DFT results

Task: estimate the HSE06 (relaxed in HSE06) + transition-state theory with r2SCAN prefactors result for hydrogen interstitial defect in amorphous In-Ga-Zn oxide of metal composition In:Ga:Zn = 4:2:3 (number of atoms: 168, sample index: 2) (remark: a learned potential made the glass; the activation energy is too high, to judge by measurements).
Answer: activation energy for defect diffusion (charge +1, 100–400 °C) 1.49 eV and Arrhenius pre-exponential of the diffusivity as log10(D0 in cm²/s), q = +1, T = 100–400 °C -0.7

Task: estimate the HISS + transition-state theory with r2SCAN prefactors result for oxygen vacancy in amorphous Ga2O3 (number of atoms: 180, sample index: 5) (remark: a learned potential made the glass; not checked against measurements).
Answer: activation energy for defect diffusion (charge +2, 100–400 °C) 2.49 eV and Arrhenius pre-exponential of the diffusivity as log10(D0 in cm²/s), q = +2, T = 100–400 °C -0.4

Q: What does DD-PBE0 + transition-state theory with r2SCAN prefactors give for H interstitial in an amorphous In-Zn mixed oxide (In:Zn = 1:2 by moles of metal) (number of atoms: 156, sample index: 1) (remark: a learned potential made the glass; the activation energy is too high, to judge by measurements)?
A: The activation energy for defect diffusion (charge +1, 100–400 °C) is 1.11 eV and the Arrhenius pre-exponential of the diffusivity as log10(D0 in cm²/s), q = +1, T = 100–400 °C is -1.4.

Q: What does HISS + transition-state theory with r2SCAN prefactors give for interstitial H in amorphous In-Ga-Zn oxide (In:Ga:Zn = 2:1:2) (161-atom sample no. 7) (remark: a learned potential made the glass; the activation energy is too high, to judge by measurements)?
A: The activation energy for defect diffusion (charge +1, 100–400 °C) is 1.55 eV and the Arrhenius pre-exponential of the diffusivity as log10(D0 in cm²/s), q = +1, T = 100–400 °C is -0.7.

Q: What does DD-PBE0 + transition-state theory with r2SCAN prefactors give for hydrogen interstitial defect in amorphous In-Ga-Zn oxide of metal composition In:Ga:Zn = 5:1:3 (sample average) (remark: a learned potential made the glass; the activation energy is too high, to judge by measurements)?
A: The activation energy for defect diffusion (charge +1, 100–400 °C) is 1.39 eV.

Q: What does HSE06 (relaxed in HSE06) + transition-state theory with r2SCAN prefactors give for hydrogen interstitial defect in amorphous In-Ga-Zn oxide of metal composition In:Ga:Zn = 5:1:6 (number of atoms: 162, sample index: 3) (remark: a learned potential made the glass; the activation energy is too high, to judge by measurements)?
A: The activation energy for defect diffusion (charge +1, 100–400 °C) is 1.27 eV and the Arrhenius pre-exponential of the diffusivity as log10(D0 in cm²/s), q = +1, T = 100–400 °C is -1.1.

Q: What does HSE06 (relaxed in HSE06) + transition-state theory with r2SCAN prefactors give for hydrogen interstitial defect in amorphous In-Ga-Zn oxide of metal composition In:Ga:Zn = 1:4:1 (number of atoms: 174, sample index: 7) (remark: a learned potential made the glass; the activation energy is too high, to judge by measurements)?
A: The activation energy for defect diffusion (charge +1, 100–400 °C) is 1.23 eV and the Arrhenius pre-exponential of the diffusivity as log10(D0 in cm²/s), q = +1, T = 100–400 °C is -2.2.

Task: estimate the r2SCAN + transition-state theory result for H interstitial in an amorphous Ga-Zn mixed oxide (Ga:Zn = 5:1 by moles of metal) (number of atoms: 174, sample index: 5) (remark: a learned potential made the glass; the activation energy is too high, to judge by measurements).
Answer: activation energy for defect diffusion (charge +1, 100–400 °C) 1.13 eV and Arrhenius pre-exponential of the diffusivity as log10(D0 in cm²/s), q = +1, T = 100–400 °C -2.2

Q: What does HSE06 (relaxed in HSE06) + transition-state theory with r2SCAN prefactors give for oxygen vacancy in amorphous indium–gallium oxide (In:Ga atomic ratio 3:1) (number of atoms: 180, sample index: 4) (remark: a learned potential made the glass; not checked against measurements; the highest saddle's energy is only estimated; corrected for the glass's own relaxation; a lower path may be missing)?
A: The activation energy for defect diffusion (charge +2, 100–400 °C) is 1.15 eV and the Arrhenius pre-exponential of the diffusivity as log10(D0 in cm²/s), q = +2, T = 100–400 °C is -1.8.

Q: What does HSE06 + transition-state theory with r2SCAN prefactors give for O-vacancy defect in a-In-Ga-Zn-O of metal composition In:Ga:Zn = 2:1:3 (atomic) (number of atoms: 162, sample index: 5) (remark: a learned potential made the glass; not checked against measurements)?
A: The activation energy for defect diffusion (charge +2, 100–400 °C) is 1.38 eV and the Arrhenius pre-exponential of the diffusivity as log10(D0 in cm²/s), q = +2, T = 100–400 °C is -2.4.

Q: What does HSE06 + transition-state theory with r2SCAN prefactors give for oxygen vacancy in amorphous InGaZnO4 (number of atoms: 168, sample index: 4) (remark: a learned potential made the glass; not checked against measurements)?
A: The activation energy for defect diffusion (charge +2, 100–400 °C) is 1.51 eV and the Arrhenius pre-exponential of the diffusivity as log10(D0 in cm²/s), q = +2, T = 100–400 °C is -1.0.

Q: What does DD-PBE0 + transition-state theory with r2SCAN prefactors give for oxygen vacancy in amorphous indium–gallium oxide (In:Ga atomic ratio 2:1) (number of atoms: 180, sample index: 5) (remark: a learned potential made the glass; not checked against measurements; corrected for the glass's own relaxation)?
A: The activation energy for defect diffusion (charge +2, 100–400 °C) is 1.09 eV and the Arrhenius pre-exponential of the diffusivity as log10(D0 in cm²/s), q = +2, T = 100–400 °C is -2.1.

Task: estimate the HSE06 (relaxed in HSE06) + transition-state theory with r2SCAN prefactors result for interstitial H in amorphous In-Ga-Zn oxide (In:Ga:Zn = 1:3:6) (154-atom sample no. 2) (remark: a learned potential made the glass; the activation energy is too high, to judge by measurements).
Answer: activation energy for defect diffusion (charge +1, 100–400 °C) 1.29 eV and Arrhenius pre-exponential of the diffusivity as log10(D0 in cm²/s), q = +1, T = 100–400 °C -0.6

Q: What does HSE06 (relaxed in HSE06) + transition-state theory with r2SCAN prefactors give for oxygen vacancy in amorphous indium–zinc oxide (In:Zn atomic ratio 1:5) (number of atoms: 150, sample index: 1) (remark: a learned potential made the glass; not checked against measurements; corrected for the glass's own relaxation)?
A: The activation energy for defect diffusion (charge +2, 100–400 °C) is 1.15 eV and the Arrhenius pre-exponential of the diffusivity as log10(D0 in cm²/s), q = +2, T = 100–400 °C is -0.6.

Q: What does HSE06 (relaxed in HSE06) + transition-state theory with r2SCAN prefactors give for H interstitial in an amorphous In-Ga mixed oxide (In:Ga = 1:1 by moles of metal) (number of atoms: 180, sample index: 8) (remark: a learned potential made the glass; the activation energy is too high, to judge by measurements)?
A: The activation energy for defect diffusion (charge +1, 100–400 °C) is 1.53 eV and the Arrhenius pre-exponential of the diffusivity as log10(D0 in cm²/s), q = +1, T = 100–400 °C is -0.6.

Task: estimate the r2SCAN + transition-state theory result for interstitial H in amorphous In-Ga oxide (In:Ga = 1:2) (mean over samples) (remark: a learned potential made the glass; the activation energy is too high, to judge by measurements).
Answer: activation energy for defect diffusion (charge +1, 100–400 °C) 1.29 eV

Q: What does HISS + transition-state theory with r2SCAN prefactors give for O-vacancy defect in a-In-Ga-Zn-O of metal composition In:Ga:Zn = 1:3:2 (atomic) (number of atoms: 168, sample index: 5) (remark: a learned potential made the glass; not checked against measurements)?
A: The activation energy for defect diffusion (charge +2, 100–400 °C) is 1.67 eV and the Arrhenius pre-exponential of the diffusivity as log10(D0 in cm²/s), q = +2, T = 100–400 °C is -1.0.

Q: What does HSE06 (relaxed in HSE06) + transition-state theory with r2SCAN prefactors give for an O vacancy in amorphous In-Ga-Zn oxide (In:Ga:Zn = 1:1:2) (162-atom sample no. 2) (remark: a learned potential made the glass; not checked against measurements)?
A: The activation energy for defect diffusion (charge +2, 100–400 °C) is 1.39 eV and the Arrhenius pre-exponential of the diffusivity as log10(D0 in cm²/s), q = +2, T = 100–400 °C is -1.1.

Task: estimate the DD-PBE0 + transition-state theory with r2SCAN prefactors result for interstitial H in amorphous In-Ga-Zn oxide (In:Ga:Zn = 1:2:1) (171-atom sample no. 2) (remark: a learned potential made the glass; the activation energy is too high, to judge by measurements).
Answer: activation energy for defect diffusion (charge +1, 100–400 °C) 1.34 eV and Arrhenius pre-exponential of the diffusivity as log10(D0 in cm²/s), q = +1, T = 100–400 °C -1.6

Q: What does HISS + transition-state theory with r2SCAN prefactors give for oxygen vacancy in amorphous In2O3 (number of atoms: 180, sample index: 1) (remark: a learned potential made the glass; not checked against measurements; corrected for the glass's own relaxation; a lower path may be missing)?
A: The activation energy for defect diffusion (charge +2, 100–400 °C) is 0.95 eV and the Arrhenius pre-exponential of the diffusivity as log10(D0 in cm²/s), q = +2, T = 100–400 °C is -1.0.

Task: estimate the HSE06 + transition-state theory with r2SCAN prefactors result for hydrogen interstitial defect in amorphous In-Ga-Zn oxide of metal composition In:Ga:Zn = 3:1:1 (number of atoms: 168, sample index: 2) (remark: a learned potential made the glass; the activation energy is too high, to judge by measurements; the highest saddle's energy is only estimated).
Answer: activation energy for defect diffusion (charge +1, 100–400 °C) 1.30 eV and Arrhenius pre-exponential of the diffusivity as log10(D0 in cm²/s), q = +1, T = 100–400 °C -1.0

Task: estimate the DD-PBE0 + transition-state theory with r2SCAN prefactors result for oxygen vacancy in amorphous gallium–zinc oxide (Ga:Zn atomic ratio 1:2) (number of atoms: 156, sample index: 3) (remark: a learned potential made the glass; not checked against measurements; corrected for the glass's own relaxation).
Answer: activation energy for defect diffusion (charge +2, 100–400 °C) 1.24 eV and Arrhenius pre-exponential of the diffusivity as log10(D0 in cm²/s), q = +2, T = 100–400 °C -1.4

Task: estimate the HSE06 + transition-state theory with r2SCAN prefactors result for oxygen vacancy in amorphous indium–zinc oxide (In:Zn atomic ratio 1:3) (number of atoms: 153, sample index: 1) (remark: a learned potential made the glass; not checked against measurements).
Answer: activation energy for defect diffusion (charge +2, 100–400 °C) 0.84 eV and Arrhenius pre-exponential of the diffusivity as log10(D0 in cm²/s), q = +2, T = 100–400 °C -1.8

Task: estimate the HISS + transition-state theory with r2SCAN prefactors result for O-vacancy defect in a-In-Ga-Zn-O of metal composition In:Ga:Zn = 1:1:4 (atomic) (sample average) (remark: a learned potential made the glass; not checked against measurements).
Answer: activation energy for defect diffusion (charge +2, 100–400 °C) 1.78 eV